Computed values

Calculations on Mg3MnRh4 in #229 with r2SCAN yield a formation energy of -0.5 eV/atom.

Calculations on the (01-18) surface plane of HgGaSbTe in #160 with r2SCAN yield a surface energy of 0.3 J/m2.

With r2SCAN, we obtain for rhombohedral BiAlO3 a volume of 11 Å³/atom.

With the Boltzmann equation for a metal (r2SCAN, scaled by Ziman's formula, with PBEsol's spin-orbit correction), we obtain for HfCuSn in #186 a phonon-limited resistivity at 77 K by Ziman's formula in r2SCAN, with any correction for spin-orbit coupling of 6.66 μΩ cm.

Calculations on cadmium tin phosphide chalcopyrite with derived from AMSET without the carriers' screening of phonons (r2SCAN's bands fitted to HSE06's, with spin-orbit coupling), and from the phonons' Boltzmann equation (r2SCAN+rVV10) yield a peak figure of merit with holes at 600 K for the lattice scaled from 300 K of 0.259.

With HSE06, we obtain for InAlN2 in Pmc21 a net magnetic moment of 0.0 μB/atom.

Calculations on boron carbide in #8 with Boltzmann equation in the hybrid HSE06 yield a share of the lattice thermal conductivity that is tunnelling between modes at 300 K by the Boltzmann equation in HSE06 of 0.19 %, a ratio of the best direction's lattice thermal conductivity to the worst's at 300 K by the Boltzmann equation in HSE06 of 1.17, a lattice thermal conductivity in its worst direction at 300 K by the Boltzmann equation in HSE06 of 162.89 W/(m K), a mean width of the phonons, as a share of their frequency, at 300 K by the Boltzmann equation in HSE06 of 0.17 % and a mean lattice thermal conductivity in HSE06 at 300 K of 175.52 W/(m K). Measurements on B4C (R-3m) find a thermal conductivity of 28.8 W/(m K) (ceramic, 298 K).

With r2SCAN, we obtain for Li2SrAg2 in #123 a calculated band gap of 0.0 eV.